drift-diffusion with the PBEsol/HSE06 barrier run on SiO₂(0.4 nm)/HfO₂(2.57 nm)/TiN structure having 2 Al and 1 Zr in its capping plane, 3 atom(s) missing from its oxygen plane and 4 missing from its contact plane finished: Vth = 0.999 V, Qch/q = 9.57e-06 10¹²/cm²